{"formula": "CsCl-type NiMn", "case": "+0.8% uniaxial strain parallel to [110]", "xc": "DFT (LDA)", "net magnetization [μB per atom]": 2.2}
{"formula": "MnAg2AuS4", "sg": "I-42m", "case": "+1% biaxial strain in the (001) plane", "xc": "DFT (LDA)", "net magnetization [μB per atom]": 0.3}
{"formula": "Na2LiFe3O6", "sg": "C2/m", "xc": "DFT-r2SCAN", "net magnetization [μB per atom]": 1.2}
{"formula": "CaNi2Sn2O7", "sg": "No. 139", "xc": "DFT-PBEsol", "remark": "not the ground state", "net magnetization [μB per atom]": 0.3}
{"formula": "Co3Al", "sg": "No. 225", "xc": "DFT-HSE06", "net magnetization [μB per atom]": 1.3}
{"formula": "MoPt3", "sg": "Pm-3m", "case": "on the lattice of CrPt3", "xc": "DFT-PBEsol", "net magnetization [μB per atom]": 0.3}
{"formula": "NbNiCo4", "sg": "No. 216", "case": "cell parameters taken from NbIrCo4", "xc": "DFT-HSE06", "net magnetization [μB per atom]": 1.1}
{"formula": "CrAl", "sg": "No. 221", "xc": "AM05", "remark": "not the ground state", "net magnetization [μB per atom]": 1.3}
{"formula": "Sr2Mn2OTe2F2", "sg": "No. 139", "xc": "vdW-DF2", "net magnetization [μB per atom]": 0.0}
{"formula": "MnAu2Ga", "sg": "No. 225", "xc": "DFT-r2SCAN", "net magnetization [μB per atom]": 1.0}
{"formula": "TiCoAgCu", "sg": "No. 216", "xc": "DFT (LDA)", "net magnetization [μB per atom]": 0.0}
{"formula": "alpha-Sr2VO4", "sg": "No. 139", "xc": "r2SCAN+rVV10", "net magnetization [μB per atom]": 0.1}
{"formula": "BaIrSnO6", "sg": "No. 149", "case": "cell parameters taken from BaIrGeO6", "xc": "DFT-r2SCAN", "net magnetization [μB per atom]": 0.3}
{"formula": "Cu2NiSiO4", "sg": "No. 10", "case": "+0.8% uniaxial strain parallel to [001]", "xc": "DFT-r2SCAN", "net magnetization [μB per atom]": 0.2}
{"formula": "MnPt8", "sg": "No. 139", "case": "under +6.75% shear between [100] and [001]", "xc": "HISS", "net magnetization [μB per atom]": 0.9}
{"formula": "NaTbO2", "sg": "No. 141", "case": "(001) biaxial strain, ε = +0.5%", "xc": "DFT-r2SCAN", "net magnetization [μB per atom]": 1.5}